1. scandium-doped zinc blende AlN, 66.7 at.% on the cation sublattice, stress-free, one quasi-random Sc32Al16N48 cell: DFT (LDA) lattice parameter a 4.649 Å
2. a-InGaZnO (In:Ga:Zn = 2:1:1), Ga atom (bonded to 4 O at 1.85 to 1.93 Å), defect-free, quenched sample 4: r2SCAN with semicore states (remark: such values missed their lab check; a learned potential made the glass) ⁷¹Ga quadrupole coupling constant (C_Q) 15.6 MHz
3. gaseous CuCp: ωB97M-V//PBE0-D3(BJ) spin multiplicity 2S+1 of the electronic ground state 1
4. the aqueous conversion of [Zn(C3H2O4)2(H2O)]²⁻ (trigonal bipyramidal, singlet, ligand bound by 4 carboxyl O) to [Zn(C3H2O4)2]²⁻ (tetrahedral, singlet, ligand bound by 4 carboxyl O), balanced by liquid water; ligand, in any protonation state: malonate: ωB97M-V/SMD//B3LYP-D4 with no outer waters (remark: not checked against measurements) standard-state Gibbs free energy change (25 °C) -1.1 kJ/mol
5. gas-phase reaction SiCl(CH3)3 + Si(OSiH3)3 → Si(CH3)3 + SiCl(OSiH3)3, second reactant: a molecular model of an E′ centre, which is a threefold Si with an unpaired electron; surface modeled: silica: ωB97M-V//ωB97X-D3(BJ) (remark: not checked against measurements) enthalpy of activation at 298 K (doublet pathway, from separated reactants) 57.3 kJ/mol
6. Pd impurity at the bcc-Mo Σ13(510)[001] STGB, one solute atom per 0.76 nm²: DFT (r2SCAN) (remark: only its sign was checked against measurements) Rice-Wang strengthening energy per solute atom (positive = strengthening, negative = embrittling), solute in its most stable site on either fracture surface -1.28 eV, solute-induced change in work of separation, with the solute at its most stable site on either fracture surface -0.27 J m-2
7. perovskite-type SrHfO₃ with 2 N and 1 vacancy, both on the O sublattice, per 8 formula units, lowest arrangement found, stress-free, space group P1: r2SCAN+rVV10 (remark: not checked against measurements) relative contribution of O orbitals to the CB edge 0.20, relative contribution of N orbitals to the CB edge 0.09
8. gas-phase dissociation GeF4(NCMe)⁻ (in loosely held pieces) → GeF3(NCMe)⁻ (as loosely held pieces) + F, NCMe: acetonitrile: ωB97M-V//ωB97X-D3(BJ) (remark: not checked against measurements) D(0 K) 2.80 eV
9. gas-phase reaction InH2(iBu) → InH + isobutane: PBE0-D3(BJ) (remark: not checked against measurements) enthalpy change of the reaction at 298 K -21.9 kJ/mol, ΔS_rxn at 298 K and 1 bar 125 J/(mol K)
10. diamond cubic Si in Fd3̄m, B-Si pair (B_{Si}–Siᵢ), charge 0, spin 1/2, about Cs symmetry, nucleus: Si with 1 B at 2.02 Å and 3 Si at 2.35 to 2.38 Å, 2.02 Å from the atom with the most spin: r2SCAN on HSE06 geometries (remark: this charge is never the stable one) Voronoi spin population of the atom 0.008 electrons
11. pseudomorphic Ni on the (110) surface of fcc Co, 2 monolayers: r2SCAN+rVV10 WF 4.43 eV, closest film–substrate contact to Co, first film layer 2.50 Å, net Bader charge per atom of the first layer -0.12 e, magnitude of the Hirshfeld spin population N↑ − N↓ per atom in the top layer 0.99 μB, εd − EF (top layer) -2.02 eV
12. CH₃C(O)CC(CH₃)O(ads) → CH₃C(O)CC(CH₂)O(ads) + H(ads) on the Ir(211) surface: harmonic transition-state theory on r2SCAN+rVV10//rev-vdW-DF2 (remark: the same calculation in rev-vdW-DF2 missed its lab check on barriers; the barrier may be too low, as DFT didn't follow the whole path) log₁₀ of the forward rate constant kf (s⁻¹) at 200 °C 4.1, log₁₀ of the forward rate constant kf (s⁻¹) at 300 °C 5.5, log₁₀ of the forward rate constant kf (s⁻¹) at 400 °C 6.5, lg(k_rev/s⁻¹) at 300 °C, site-normalised, unit coverages 1.9
13. OH-terminated amorphous SiO₂ (4.1 OH nm⁻²), reaction O-H* + SiH2I2 → O-SiHI2* + H2, 1.45 nm² cell: r2SCAN+rVV10 (remark: this method missed its lab check on barriers; one patch of a glass that a learned potential made; the slab has a lower form) activation barrier relative to the adsorbed state 1.31 eV, apparent barrier (transition state vs. separated reactants) 0.62 eV
14. NH₃-assisted oxidation by H₂O₂ in water of the Si-Ge bond in a Si(GeH₃)(OH)₂-GeH₃ cluster representing SiGe, 3 further explicit waters, etchant at 1 mol/L, its parts already together, multistep oxidation: PBE0-D3(BJ)/SMD//B3LYP-D4 (remark: this method missed its lab check; the change with temperature is unreliable; ωB97M-V's barriers for Ge and SiGe are far above those from measured etch rates) base-10 logarithm of the per-bond Eyring rate in s⁻¹ at 80 °C and a pre-associated etchant concentration of 1 mol L⁻¹ 5.2
15. reaction SbO₂(OH)(g) → SbO₂(g) + OH(g): CCSD(T)//ωB97X-D3(BJ) (remark: not checked against measurements) D_0 3.03 eV
16. zinc-blende GaAs, B-H pair (B_{Ga}–Hᵢ), in its lowest form at each charge: hybrid DFT (HSE06) acceptor ionization energy (1-/0) 0.57 eV, pressure coefficient of ε(0/-1) − EV -38 meV/GPa, pressure coefficient of EC − ε(0/-1) 156 meV/GPa